Simulation summary

[detailed balance with unit sticking on optB88-vdW//rev-vdW-DF2] Si-terminated hexagonal MoSi₂(101̄1) with adsorbed CH₃NCH₂ (remark: the same calculation in rev-vdW-DF2 missed its lab check on binding energies): log₁₀ of the desorption rate coefficient in s⁻¹ at 200 °C = -1.9, log₁₀ of the desorption rate coefficient in s⁻¹ at 300 °C = 1.6, log₁₀ of the desorption rate coefficient in s⁻¹ at 400 °C = 4.1
[detailed balance with unit sticking on rev-vdW-DF2] O2 adsorbed on Ru(10-15) (remark: this method missed its lab check on binding energies; some starts fell apart, so it may be short-lived): log₁₀ of the desorption rate coefficient in s⁻¹ at 200 °C = -13.4, log₁₀ of the desorption rate coefficient in s⁻¹ at 300 °C = -8.3, log₁₀ of the desorption rate coefficient in s⁻¹ at 400 °C = -4.7
[detailed balance with unit sticking on rev-vdW-DF2] adsorbed AlH₃(N(CH₃)₃) on Mo(110) (remark: this method missed its lab check on binding energies; some starts fell apart, so it may be short-lived): log₁₀ of the desorption rate coefficient in s⁻¹ at 200 °C = -19.6, log₁₀ of the desorption rate coefficient in s⁻¹ at 300 °C = -13.2, log₁₀ of the desorption rate coefficient in s⁻¹ at 400 °C = -8.7
[detailed balance with unit sticking on optB88-vdW//rev-vdW-DF2] EtCpH adsorbed on Ni/Si-terminated NiSi(111), EtCpH: 1-ethylcyclopentadiene (remark: the same calculation in rev-vdW-DF2 missed its lab check on binding energies): log₁₀ of the desorption rate coefficient in s⁻¹ at 200 °C = -1.4, log₁₀ of the desorption rate coefficient in s⁻¹ at 300 °C = 2.2, log₁₀ of the desorption rate coefficient in s⁻¹ at 400 °C = 4.7
[detailed balance with unit sticking on optB88-vdW//rev-vdW-DF2] EtCpH adsorbed on Si-terminated CoSi2(111), EtCpH: 1-ethylcyclopentadiene (remark: the same calculation in rev-vdW-DF2 missed its lab check on binding energies): log₁₀ of the desorption rate coefficient in s⁻¹ at 200 °C = 8.4, log₁₀ of the desorption rate coefficient in s⁻¹ at 300 °C = 10.3, log₁₀ of the desorption rate coefficient in s⁻¹ at 400 °C = 11.6
[detailed balance with unit sticking on rev-vdW-DF2] CH3CCH adsorbed on Al/Ni-terminated NiAl(110) (remark: this method missed its lab check on binding energies): log₁₀ of the desorption rate coefficient in s⁻¹ at 200 °C = -3.4, log₁₀ of the desorption rate coefficient in s⁻¹ at 300 °C = 0.2, log₁₀ of the desorption rate coefficient in s⁻¹ at 400 °C = 2.7